crystal; symmetry; functional; avg. NN distance at the Lu site (8 neighbors) [Å]
Li4LuSc3Te8; C2/m; HSE06; 3.110
SrLuF5; C2/c; r²SCAN; 2.233
Lu2TaNbN4O2; Pm; HSE06; 2.477
LuNbO4 (lutetium niobate); P2/c; r²SCAN; 2.324